DFT results

- SmThN2Br in P3m1, temperature: 300, mass of: Br, mass: 35.5: Boltzmann equation in PET-OMat, on a structure that the potential relaxed and DFT didn't, with Br's mass set to 35.5 mean phonon thermal conductivity at 300 K from ML-potential Boltzmann transport with mass substitution on one element 7.37 W/(m·K), κL along the highest-κL direction with one element's mass modified (BTE, MLIP, 300 K) 10.36 W/(m·K), phonon thermal conductivity κph in the lowest-κ direction at 300 K, from the Boltzmann equation with an ML potential and a modified mass for one element 1.40 W/(m·K), MLIP-BTE phonon thermal conductivity anisotropy factor (highest/lowest direction) at 300 K with one element's atomic mass modified 7.41, MLIP-BTE mean phonon thermal conductivity κph at 300 K with no isotopic disorder and the atomic mass of one element replaced 7.48 W/(m·K), mean frequency-normalised phonon broadening at 300 K from Boltzmann transport using an ML force field with one element's atomic mass artificially changed 1.5 %
- Li2SrCu2N2 (lithium strontium copper nitride) in I4_1/amd, temperature: 300, mass of: Cu, mass: 35.2: Boltzmann equation in PET-MAD, on a structure that the potential relaxed and DFT didn't, with Cu's mass set to 35.2 mean phonon thermal conductivity at 300 K from ML-potential Boltzmann transport with mass substitution on one element 9.38 W/(m·K), κL along the highest-κL direction with one element's mass modified (BTE, MLIP, 300 K) 12.74 W/(m·K), phonon thermal conductivity κph in the lowest-κ direction at 300 K, from the Boltzmann equation with an ML potential and a modified mass for one element 2.65 W/(m·K), MLIP-BTE phonon thermal conductivity anisotropy factor (highest/lowest direction) at 300 K with one element's atomic mass modified 4.81, MLIP-BTE mean phonon thermal conductivity κph at 300 K with no isotopic disorder and the atomic mass of one element replaced 9.69 W/(m·K), mean frequency-normalised phonon broadening at 300 K from Boltzmann transport using an ML force field with one element's atomic mass artificially changed 2.1 %